Calculated properties

According to r2SCAN+rVV10, BSe in P-62c has a crystallographic density Dx of 4.44 g cm⁻³, a formation energy with respect to competing phases of 36 meV per atom and an atomization energy per atom of 4.70 eV/atom.

According to r2SCAN, GaCo₂O₆ in P4₂/mnm, #136 has an average volume per atom of 9.1 Å³ per atom.

At the r2SCAN level, Al₂GaKTe₄ in C2/c, #15 shows an enthalpy of formation of -0.65 eV/atom.

At the HSE06 level, Pd7Se4 in P-43m shows an enthalpy of formation of -0.17 eV/atom.

According to the study of a defect (r2SCAN+rVV10, against HSE06's band edges), a sulfur atom occupying a chlorine lattice site in Ag₂PdCl₄ (silver tetrachloropalladate) in Pbca, #61 has a defect formation enthalpy at mid-gap EF under the growth conditions most favourable to the defect of 1.55 eV.

At the r2SCAN level, the (014) surface of Mn4FeCo3 in Immm shows a specific surface energy of 2.30 J m⁻².

According to r2SCAN, Sc₅Zn₆N₉ in R3̄m, #166 has a net spin moment of 0.00 Bohr magnetons per atom.

According to the study of a defect (r2SCAN+rVV10, against HSE06's band edges), an interstitial hydrogen atom in BeCuAgSiTe₄ in I4̄, #82 has a defect formation enthalpy at mid-gap EF under the growth conditions most favourable to the defect of 1.56 eV.

At the r2SCAN level, the (0001) surface of AuTa₃₆Si₁₇C₁₈ in P6̄m2, #187 shows a specific surface energy of 2.15 J m⁻².

According to r2SCAN, the (110) surface of chalcopyrite silver gallium selenide has a specific surface energy of 0.34 J m⁻².

According to r2SCAN+U, perovskite yttrium chromite has a modulus of rigidity of 106 GPa and a Young's modulus E of 272 GPa.

According to r2SCAN, Zn₃Ni₂La in Amm2, #38 has a calculated E_gap of 0.00 eV.

According to r2SCAN+rVV10, GaMg₃N in Pm3̄m, #221 has a crystallographic density Dx of 3.39 g cm⁻³, a formation energy with respect to competing phases of 88 meV per atom, an atomization energy per atom of 3.13 eV/atom and a DOS(EF) of 0.27 per eV per atom.

According to r2SCAN+rVV10, the (101) surface of Al₅Ga₄Sb₉ in I4̄m2, #119 has a specific surface energy of 0.91 J m⁻².

At the r2SCAN+rVV10 level, Mg₂YSbN₄ in P2/c, #13 shows a net spin moment of 0.00 Bohr magnetons per atom.

At the the study of a defect in DD-RSH-CAM (on r2SCAN's structures) level, S vacancy in Zn4SnP2S3 in I-4m2 shows a depth of the defect donor level below the conduction band edge (DD-RSH-CAM functional) of 1.13 eV and a min(ET − EV, EC − ET) for the deepest defect level in DD-RSH-CAM of 1.13 eV.

According to r2SCAN, Ni₄HfAs₂ in P4₂/mnm, #136 has a crystallographic density Dx of 10.26 g cm⁻³, a formation energy with respect to competing phases of 12 meV per atom, an atomization energy per atom of 4.89 eV/atom and a DOS(EF) of 0.84 per eV per atom.

At the r2SCAN+rVV10 level, YBi2Te4 in R-3m shows a crystallographic density Dx of 6.91 g cm⁻³, a formation energy with respect to competing phases of 136 meV per atom, an atomization energy per atom of 3.39 eV/atom and a DOS(EF) of 0.56 per eV per atom.

According to r2SCAN, ScLuC in R3̄m, #166 has an average volume per atom of 19.1 Å³ per atom.

According to r2SCAN, GaAl12 in P-1 has a net spin moment of 0.00 Bohr magnetons per atom.

At the r2SCAN+U level, Mn₃HgO₇ in P1̄, #2 (remark: the magnetic order is undecided) shows a net spin moment of 0.82 Bohr magnetons per atom.

According to r2SCAN+U, Ta₄Mg₈O₁₇ in C2, #5 (no spin) has an enthalpy of formation of -3.07 eV/atom.

At the r2SCAN level, TiNi3 in R-3m shows a net spin moment of 0.00 Bohr magnetons per atom.

At the r2SCAN level, Ta3WSi2 in Fmm2 shows an enthalpy of formation of -0.48 eV/atom.